DFT results

| crystal | symmetry | functional | result |
|---|---|---|---|
| C9H4BrNS3 | C2/c | r²SCAN+rVV10 | nearest neighbours (C–H) 1.08 Å; nearest neighbours (C–N) 1.16 Å; nearest neighbours (C–C) 1.37 Å; nearest neighbours (C–S) 1.69 Å; nearest neighbours (C–Br) 1.87 Å |
| tetragonal SrCoAgGe (strontium cobalt silver germanide) | No. 129 | r²SCAN+SOC | magnetic anisotropy constant 0.34 MJ/m³; magnetic anisotropy energy 0.18 meV per magnetic atom |
| Cs2RaAm2O7 | I4/mmm | DFT-r2SCAN | mean electron effective mass 3.90 electron masses |
| orthorhombic Mn$_4$Ni$_5$Si$_3$ (manganese nickel silicide) | No. 38 | DFT-r2SCAN | largest spin moment within a sphere 3.80 μB; best other order less best altermagnet -19 meV per magnetic atom |
| monoclinic NaCSO$_3$Cl$_3$·H$_2$O | No. 14 | r²SCAN+rVV10 | energy above hull 138 meV/atom; cohesive energy 3.75 eV/atom; density 2.22 g/cm³ |
| tetragonal GdOsIrSi$_2$ (gadolinium osmium iridium silicide) | No. 119 | DFT-r2SCAN | nearest neighbours (Ir–Si) 2.39 Å; nearest neighbours (Os–Si) 2.39 Å; nearest neighbours (Gd–Si) 3.18 Å |
| orthorhombic Y$_2$FeIr$_2$ intermetallic | No. 71 | DFT-r2SCAN | electrons per atom (filled shells, Y 4d) 2.0; band centre from the Fermi level (filled shells, Y 4d) -2.70 eV; electrons per atom (filled shells, Fe 3d) 6.5; band centre from the Fermi level (filled shells, Fe 3d) -3.13 eV; electrons per atom (filled shells, Ir 5d) 8.1; band centre from the Fermi level (filled shells, Ir 5d) -2.85 eV |
| triclinic BaBS$_3$ | No. 1 | GW (G0W0@r²SCAN) | calculated band gap 3.18 eV |